When wurtzite AlN with Zn on 16.7% of the cation sites and Ta on 8.33% of the cation sites (stress-free, one quasi-random Al36Zn8Ta4N48 cell, single domain) is calculated with DFT-PBEsol (remark: not checked against measurements), the elastic constant C11 is 326 GPa, the elastic constant C12 is 134 GPa, the elastic constant C13 is 112 GPa, the elastic constant C33 is 300 GPa and the elastic constant C44 is 91 GPa.